{"compound": "α-cristobalite SiO2(101) with 4.9 single silanols per nm²", "system": "C atom (in C9H21HfO3; bonded to H, O and 2 C; one of 3 alike) of the adsorbed product of the step O-H* + Hf(OiPr)4 → O-Hf(OiPr)3* + iPrOH, coverage 0.61 per nm²", "method": "r2SCAN ΔSCF on r2SCAN+rVV10 geometries", "remark": "not checked against measurements; the product may have lower forms", "core-level C 1s binding-energy shift (relative to C bonded to H, O and 2 C in gaseous Hf(OiPr)4) [eV]": 0.11, "initial-state part of the C 1s shift (relative to C bonded to H, O and 2 C in gaseous Hf(OiPr)4) [eV]": 0.60, "final-state (screening) part of the C 1s shift (relative to C bonded to H, O and 2 C in gaseous Hf(OiPr)4) [eV]": -0.49}